DFT results

Crystal & System & Method & Remark & Shortest bond from adsorbate Si to surface Co [Å] & Shortest bond from adsorbate Si to surface Si [Å] & Shortest bond from adsorbate H to surface Co [Å] & Longest Si-H bond length within the adsorbate [Å] & Longest Si-Si bond length within the adsorbate [Å] \\
\hline
SiH3SiH2SiH2 adsorbate on the CoSi(100) slab with mixed Co–Si termination and a pre-existing adlayer of 3.4 CO units per nm² & simulation cell of 1.17 nm² in the surface plane & rev-vdW-DF2 & an adsorbate has partly split & 2.25 & 2.45 & 1.53 & 1.77 & 2.82 \\